Simulation summary

r2SCAN predicts that tetragonal B<sub>4</sub>Ru<sub>4</sub>Tm [I4<sub>1</sub>/acd, #142] has a formation energy of -0.55 eV/atom.
r2SCAN+rVV10 predicts that Ba3Si2As4 [C2/c] has a band centre from the valence band top (filled shells, As 4p) of -1.56 eV.